Calculated properties

1. rutile TiO2 with 2 Al for Ti and 1 O vacancy in 8 formula units, lowest arrangement found, (110) film strained 50% of the way to the lattice of SnO2, space group P1, the ideal rutile cell's axes a ≤ b: DFT-PBEsol (remark: the same calculation in r2SCAN+rVV10 missed its lab check; functionals disagree on whether it's polar; the cell is polar, so this may be a frozen ferroelectric's response; its symmetry isn't settled; r2SCAN+rVV10 missed a lab check of how strain shifts anatase's soft mode; undoped rutile TiO2 comes out much too soft) soft-mode frequency (E ∥ a) 21 cm-1, frequency of the soft mode polarized along b 21 cm-1, soft-mode frequency along the c axis 16 cm-1, soft-mode fraction of the ionic dielectric tensor component ε<sub>ion</sub>,aa 0.70, fraction of the b-axis ionic permittivity due to the soft mode 0.71, soft-mode fraction of the ionic dielectric constant along c 0.12
2. the gas-phase dissociative electron attachment e⁻ + WMe3 → WMe2 + CH3⁻: PBE0-D3(BJ)//ωB97X-D3(BJ) (remark: not checked against measurements) 0 K thermochemical limit for the reaction 3.03 eV
3. interstitial C near the interface of SiO2 on 4H-SiC(11-20), 0.9 Å into the amorphous SiO2 from interface 1, bonded to 1 C + 2 Si at charge +2, bonded to 1 C + 2 Si at charge -2: DFT-HSE06 (remark: one site in one model; the defect moves or rebonds away from this site) total spin magnetisation in charge state -1 1 μB, minimum bond length at the C atom (C–C bond), charge state -1 1.544 Å, atomic charge of C in the intrinsic atomic orbital basis, charge state -1 -0.59 e, largest local magnetic moment by Hirshfeld analysis, on C, charge state -1 0.58 μB
4. amorphous ZrSiO4, reaction Zr-O + H2O → Zr-OH + H-O of one molecule with one Zr-O bond, lowest found in a search over such bonds: PBE0-D3(BJ) on r2SCAN+rVV10 geometries (remark: barely checked against measurements; a learned potential made the glass; probably about 0.2 eV too low, to judge by coupled cluster on molecules; the search is unsure in glasses with a metal; the attacked bond doesn't fully break) saddle-point energy (isolated molecule + pristine glass taken as zero) -0.81 eV
5. coincidence interface of Ru(0001) with Ta-terminated WC-type TaN(0001), 16:13 surface unit cells, twist angle 13.9°, in-plane strain in TaN of 2.2% and 2.2%: DFT-r2SCAN (remark: this method missed its lab check; an idealized interface) W<sub>ad</sub> 5.61 J m-2
6. bare (0001)-oriented β-Si<sub>3</sub>N<sub>4</sub> surface, band of the rock of CH3 bonded to C (mixed with the C-C stretch of CH3 bonded to C; the 3rd highest in wavenumber of 4 such; 5 modes per cell) at the reacting site after the step Hf(NEtMe)4 → Hf(NEtMe)3* + NEtMe*, lateral cell size 1.5 nm²: r2SCAN+rVV10 (remark: such values missed their lab check in r2SCAN+rVV10; the product may have lower forms) ω<sub>harm</sub> (lowest mode of the band) 1005 cm-1, harmonic wavenumber of the highest mode in the band 1070 cm-1, harmonic vibrational frequency for an electric field normal to the surface 1014 cm-1, IR frequency in the harmonic approximation, with the E-field along the surface 1037 cm-1
7. Cu in #225, pair of substitutional Al and F atoms on the Cu sublattice, supercell size: 108 sites: DFT-r2SCAN Al–F interatomic distance (most energetically favourable geometry identified) 1.80 Å
8. dissociation of MnI<sub>2</sub>⁻ into MnI⁻ and I in the gas phase: ωB97M-V//ωB97X-D3(BJ) (remark: not checked against measurements) fragmentation energy at 0 K 3.37 eV
9. otherwise clean, siloxane-terminated (0001) surface of α-quartz SiO<sub>2</sub> at an adsorbed HBr coverage of 3.5 nm⁻², lateral cell area of 1.44 nm²: r2SCAN+rVV10 (remark: a rebuilt layer, which a real surface needn't reach; from a provisional projection) mean ICOHP for H-O pairs where the added H binds to 1 O -9.10 eV, ⟨ICOBI⟩(H–O), added H, CN_O = 1 0.77
10. silicon at the coincidence-lattice interface of molybdenum (110) with the tantalum-terminated (0001) face of WC-type TaN, areal solute density 1/1.05 nm⁻², commensurate 15:14 surface cells, θ = 0.4°, ε(TaN) = 1.4%, -0.7%: DFT-r2SCAN (remark: this method missed its lab check; an idealized interface, with no sites tried inside the TaN; the host has moments that may be an artifact) Rice-Wang change in cleavage work per impurity atom (negative when embrittling), impurity left on the Mo side of the cleaved interface -0.79 eV, work of separation with solute minus that without, per area (solute on the Mo side of the fracture) -0.12 J m-2
11. polar Pca2₁ phase of HfO<sub>2</sub> with 12.5 cat.% Lu and 12.5 cat.% Ta, zero stress, single Hf<sub>24</sub>Lu<sub>4</sub>Ta<sub>4</sub>O<sub>64</sub> SQS cell, homogeneous polarization switching with polar and spacer layers interchanged: DFT-PBEsol (remark: not checked against measurements; another path to the same state is lower) polarization switching barrier 72.4 meV per formula unit
12. As dangling bond (backed by one As, one Ga and one In) with S in place of the As near the interface of Al2O3 on As-terminated In0.5Ga0.5As(001), 0.9 Å beneath the top (001) surface of In<sub>0.5</sub>Ga<sub>0.5</sub>As, As-terminated, in contact with Al<sub>2</sub>O<sub>3</sub>, interface 1: DFT-HSE06 (remark: one site in one model; a metastable level; includes a wider rearrangement of the stack; this method missed its lab check) defect transition level (-1/-2) above E<sub>V</sub> of In<sub>0.5</sub>Ga<sub>0.5</sub>As 0.00 eV